DFT results

Q: What does r2SCAN molecular dynamics give for one impact of a neutral 35 eV Ar atom on reconstructed clean β-Si3N4(0001) (incident along the normal, aimed at a point 0.1 Å from the highest atom, which is N, on a line that passes 0.10 Å from N at the top and 1.47 Å from Si 0.6 Å below the top, slab at 0 K, depths below the host's highest atom, negative above it) (remark: one trajectory, not a mean)?
A: The lattice kinetic energy of the slab at time 32.8 fs is 14.36 eV, the lattice kinetic energy of the slab at time 47.2 fs is 17.90 eV, the lattice kinetic energy of the slab at time 109.6 fs is 5.97 eV, the lattice kinetic energy of the slab at time 154.6 fs is 8.49 eV, the lattice kinetic energy of the slab at time 216 fs is 5.44 eV and the lattice kinetic energy of the slab at time 254.7 fs is 4.67 eV.

Task: estimate the r2SCAN molecular dynamics result for one impact of a neutral 50 eV Ar atom on clean (100) surface of silicon with buckled dimers in a p(2×2) arrangement (incident at 55° from the normal, on a line that passes 1.52 Å from Si 0.7 Å below the top and 1.34 Å from Si 1.4 Å below the top, slab at 0 K, depths below the host's highest atom, negative above it) (remark: one trajectory, not a mean).
Answer: lattice kinetic energy of the slab at time 26 fs 0.01 eV, lattice kinetic energy of the slab at time 30.2 fs 0.05 eV, lattice kinetic energy of the slab at time 48.4 fs 4.43 eV, lattice kinetic energy of the slab at time 51.8 fs 12.19 eV, lattice kinetic energy of the slab at time 98.7 fs 31.78 eV and lattice kinetic energy of the slab at time 179.8 fs 6.53 eV

Q: What does r2SCAN molecular dynamics give for one impact of a neutral 50 eV Ar atom on chlorinated monoclinic HfO2(-111) with 2.3 terminal and 6.9 bridging Cl per nm² (incident along the normal, aimed at a point 0.1 Å from the middle of the widest gap between the top atoms, on a line that passes 0.14 Å from O 0.6 Å below the top and 1.89 Å from Hf 0.1 Å below the top, slab at 0 K, depths below the host's highest atom, negative above it) (remark: one trajectory, not a mean)?
A: The lattice kinetic energy of the slab at time 0.8 fs is 0.00 eV, the lattice kinetic energy of the slab at time 5 fs is 0.00 eV, the lattice kinetic energy of the slab at time 9.2 fs is 0.00 eV, the lattice kinetic energy of the slab at time 13.4 fs is 0.02 eV, the lattice kinetic energy of the slab at time 17.7 fs is 0.15 eV and the lattice kinetic energy of the slab at time 22.2 fs is 0.64 eV.